DFT results

When the (01-2) triclinic MnFe4Ga surface in P-1 is calculated with r2SCAN, the surface energy is 2.15 J/m^2.
We ran derived from Eliashberg theory (on r2SCAN's linear response, with PBEsol's spin-orbit correction) on tetragonal LaAuAl3 in I4mm and found that its thermodynamic critical field μ₀H_c(T = 0 K) is 0 mT.